formula & space group & case & theory & result \\
\hline
Al$_{2}$MgS$_{4}$ & I$\bar{4}$2m, no. 121 & - & r2SCAN meta-GGA & elastic constant C$_{33}$ 65.08 GPa; elastic constant C$_{44}$ 26.37 GPa; Poisson's ratio from the Hill-averaged bulk and shear moduli 0.287 \\
MnKCl$_{3}$ & I4/mcm, no. 140 & substitutional S on the Cl site (S$_{Cl}$) (2-fold site), 1 out of 24 & HSE06 hybrid DFT & ΔE$_{sub}$ 3.22 eV \\
awaruite (FeNi$_{3}$) & - & substitutional W on the Ni site (W$_{Ni}$), 1 out of 24 & DFT (PBEsol) & DOS near E$_{F}$ (about ±0.4 eV) 0.930 states/eV per atom; spin polarization around the Fermi energy -53.42 %; total spin magnetic moment of the cell 34.74 μB; largest single-site spin moment (m$_{max}$) 2.857 μB \\
Cu$_{2}$PdSe$_{4}$ & Imma, no. 74 & - & MS-B86bl & DOS near E$_{F}$ (about ±0.4 eV) 0.605 states/eV per atom \\